First-principles data

Crystal & Case & Theory & Result \\
\hline
activated complex for nitrogen diffusion into the (111) face of Al$_3$Sc terminated by aluminum and scandium & the most weakly bound atom of an adsorbed layer of 4.6 N atoms/nm² (4 per cell), with the others left on the surface, between its most stable site on the surface and that up to 2.15 Å deep & rev-vdW-DF2 & largest shift in a host atom's position caused by all nitrogen atoms in the cell 1.12 Å; N-induced host strain energy (supercell total for all N atoms) 1.53 eV \\
F* on Si-terminated CoSi$_2$(111) & the most weakly bound atom of an adsorbed layer of 4.0 F atoms/nm² (2 per cell), with the others left on the surface, most stable site & rev-vdW-DF2 & largest shift in a host atom's position caused by all fluorine atoms in the cell 0.14 Å; F-induced host strain energy (supercell total for all F atoms) 0.26 eV \\
interstitial hydrogen just below the aluminum-terminated (110) surface of Al$_3$Ta & the most weakly bound atom of an adsorbed layer of 10.0 H atoms/nm² (7 per cell), with the others left on the surface, most stable site up to 2.15 Å deep & rev-vdW-DF2 & largest shift in a host atom's position caused by all hydrogen atoms in the cell 0.26 Å; H-induced host strain energy (supercell total for all H atoms) 0.60 eV \\
O adsorbed on Ni/Si-terminated NiSi(111) & axes b < a < c, 1.3 O atoms/nm², most stable site & rev-vdW-DF2 & greatest distance moved by a host atom 0.12 Å; elastic strain energy stored in the host lattice 0.09 eV \\